First-principles data

With HSE, we obtain for the (010) facet of Pt$_2$B (Pnnm) (5.6 Å film) (remark: doubtful: it includes the strain energy of another functional's geometry) a surface energy of 2.09 J/m2.

With HSE12, we obtain for the (10$\bar{1}$1) facet of Co$_2$Al$_3$ (R$\bar{3}$m) (9.4 Å film) (remark: doubtful: it includes the strain energy of another functional's geometry) a surface energy of 1.50 J/m2.

Calculations on the (001) facet of InCdBr$_3$ (Pnma) (15.1 Å film) with GGA-PBEsol yield a surface energy of 0.08 J/m2.

Calculations on the (11$\bar{2}$0) facet of Co$_2$AgAl (P3m1) (4.0 Å film) with GGA-PBEsol yield a surface energy of 1.78 J/m2.